Q: What does r2SCAN+rVV10 give for C12H16O3 in P-1?
A: The formation energy is -0.28 eV/atom.

Q: What does HSE06 hybrid DFT give for CaCrO(AsO4) in P212121?
A: The theoretical band gap is 3.64 eV.